1. ZrSiC2 [R3m], (11-20) surface, d_slab = 4.9 Å: PET-MAD-S 1.6 (machine-learned potential) surface energy 1.54 J/m2